Computed values

RS-DDH predicts that orthorhombic LuAuOS [Cmme] (using the LaAuOS cell parameters) has a calculated lowest direct bandgap of 1.226 eV. DFT-PBEsol gives Ca5As7P [Cm] a longitudinal wave velocity of the polycrystalline aggregate of 4.815 km/s, a vt (polycrystal) of 2.859 km/s and a Debye temperature from elastic constants of 325.7 K. DFT-HSE06 predicts that rhombohedral K2PbGeBr6 [R3] (under 3 GPa pressure) has a calculated band gap of 2.43 eV. DFT-r2SCAN predicts that Ga2Si2O7 [C2/m] has a mean high-frequency relative permittivity of 3.219 and a directionally averaged long-wavelength refractive index of 1.794.